{"compound": "monoclinic Ti2NbN3", "space_group": "C2/m", "system": "(001) biaxial strain, ε = -2%", "method": "PBEsol", "longest distance from Ti to its first shell of neighbours [Å]": 2.126, "strain normal to the (001) plane [%]": 1.818}
{"compound": "orthorhombic SrCaTi2O6", "space_group": "Cmcm", "system": "(010) biaxial strain, ε = -0.75%", "method": "PBEsol", "longest distance from Ti to its first shell of neighbours [Å]": 1.951, "strain normal to the (010) plane [%]": 0.643}
{"compound": "BaHfTi2O7", "space_group": "Imma", "system": "at 8 GPa", "method": "r2SCAN", "longest distance from Ti to its first shell of neighbours [Å]": 2.016, "change in volume [%]": -4.066}
{"compound": "TiVO4", "space_group": "Pmmm", "system": "-0.5% biaxial strain in the (001) plane", "method": "PBE", "longest distance from Ti to its first shell of neighbours [Å]": 2.010, "strain normal to the (001) plane [%]": 0.182}
{"compound": "orthorhombic CaTi2O4", "space_group": "Cmcm", "system": "uniaxially strained by +1.6% along [010]", "method": "PBE", "longest distance from Ti to its first shell of neighbours [Å]": 2.130, "mean transverse strain [%]": -0.482}
{"compound": "orthorhombic TiSiO4", "space_group": "Cmmm", "system": "(010) biaxial strain, ε = +1%", "method": "PBE", "longest distance from Ti to its first shell of neighbours [Å]": 2.018, "strain normal to the (010) plane [%]": -0.177}
{"compound": "C49 TiSi2", "system": "uniaxially strained by +2% along [010]", "method": "PBE", "longest distance from Ti to its first shell of neighbours [Å]": 2.856, "mean transverse strain [%]": -0.311}
{"compound": "orthorhombic Ti3VO8", "space_group": "Cmmm", "system": "(100) biaxial strain, ε = +2.4%", "method": "PBEsol", "longest distance from Ti to its first shell of neighbours [Å]": 2.042, "strain normal to the (100) plane [%]": -0.870}
{"compound": "orthorhombic Hf2ZrTiO8", "space_group": "C222", "system": "(001) biaxial strain, ε = +0.5%", "method": "PBEsol", "longest distance from Ti to its first shell of neighbours [Å]": 2.035, "strain normal to the (001) plane [%]": -0.611}
{"compound": "orthorhombic TiTaMo4", "space_group": "Amm2", "system": "uniaxially strained by +2.4% along [001]", "method": "PBE", "longest distance from Ti to its first shell of neighbours [Å]": 3.227, "mean transverse strain [%]": -0.766}
{"compound": "HfTi3O8", "space_group": "Cmmm", "system": "+0.5% biaxial strain in the (001) plane", "method": "PBEsol", "longest distance from Ti to its first shell of neighbours [Å]": 2.025, "strain normal to the (001) plane [%]": -0.314}
{"compound": "monoclinic TiSn2Si3O12", "space_group": "P2", "system": "(100) biaxial strain, ε = +1%", "method": "PBEsol", "longest distance from Ti to its first shell of neighbours [Å]": 1.806, "strain normal to the (100) plane [%]": -0.346}